Simulation summary

TaN [P-6m2], cleavage through a sheet of interstitial O in the (10-10) plane, WC-type structure, 2.95 O per nm² or 1 per 4 primitive cells of the plane, neutral cell, cut between atomic planes 1.70 Å apart, with N outermost on one side and Ta on the other
functional: r2SCAN+rVV10 on r2SCAN geometries
remark: not checked against measurements; r2SCAN probably overstates the clean faces' magnetism
rigid ΔW_sep per O atom (doped minus pure crystal): -2.82 eV
σ_max of the rigid traction–separation curve (estimated at the r²SCAN peak position): 54.1 GPa
relative change in peak traction compared with the pure crystal, estimated at the r2SCAN peak opening: -16.7 %